{"compound": "Sr3Cr2Si3O12", "space_group": "Ia-3d", "method": "r2SCAN+U", "bulk modulus [GPa]": 155}
{"compound": "CuBS2", "space_group": "R3c", "method": "r²SCAN", "bulk modulus [GPa]": 48}
{"compound": "Mg2NbO2F3", "space_group": "Pnma", "method": "r²SCAN", "bulk modulus [GPa]": 119}
{"compound": "Zr2Nb12N", "space_group": "P4mm", "method": "r²SCAN", "bulk modulus [GPa]": 173}
{"compound": "TaVRe", "space_group": "Imma", "method": "r²SCAN", "bulk modulus [GPa]": 269}
{"compound": "La2Ti4O11", "space_group": "P63", "method": "r²SCAN", "bulk modulus [GPa]": 173}
{"compound": "Na3TaNb2O6", "space_group": "P63/mmc", "method": "r²SCAN", "bulk modulus [GPa]": 166}
{"compound": "HfBi", "space_group": "P4/nmm", "method": "r2SCAN+D4", "bulk modulus [GPa]": 39}
{"compound": "NbMo2Ge2", "space_group": "P4/mbm", "method": "r²SCAN", "bulk modulus [GPa]": 205}
{"compound": "ScMo2O6", "space_group": "P21", "method": "r2SCAN+U", "bulk modulus [GPa]": 215}
{"compound": "Cu3Cd", "space_group": "P63/mmc", "method": "r²SCAN", "bulk modulus [GPa]": 124}
{"compound": "Fe4O3F5", "space_group": "Cmcm", "method": "r2SCAN+U", "bulk modulus [GPa]": 147}
{"compound": "MgNiRhAl5", "space_group": "P31m", "method": "r²SCAN", "bulk modulus [GPa]": 124}
{"compound": "zircon (ZrSiO4)", "method": "r²SCAN", "bulk modulus [GPa]": 226, "observed": "bulk modulus = 225 GPa (zircon)"}
{"compound": "KIn3S5", "space_group": "R32", "method": "r2SCAN+rVV10", "bulk modulus [GPa]": 21}
{"compound": "Cs(OF2)(PF6)", "space_group": "P21/m", "method": "r2SCAN+rVV10", "bulk modulus [GPa]": 14}